First-principles data

Formula & Symmetry & System & Theory & Result \\
\hline
SrCuSF & P4/nmm, #129 & - & PBEsol & Voigt–Reuss–Hill shear modulus 38.13 GPa; modulus of elasticity (Hill average) 98.07 GPa; elastic constant C11 145.3 GPa; elastic constant C12 36.18 GPa; elastic constant C13 55.29 GPa \\
Na₂ScInCl₆ & R3, #146 & on the lattice of Na2ScInBr6 & B3PW91 & calculated E_g (direct) 4.852 eV \\
Zn₃SSe₂ & P31m, #157 & - & GLLB-SC & calculated electronic band gap 2.62 eV \\
Sn2Cd3SSe4 & R3m & - & r2SCAN & heat of formation -0.56 eV per atom \\